Simulation summary

compound	space group	system	theory	calculated EP at the smallest direct gap [eV]
Sc(C₂H₃O₃N₂)(OH)F	No. 4	gap: HSE06, wavelength: 589, thickness: 500	r2SCAN	0.02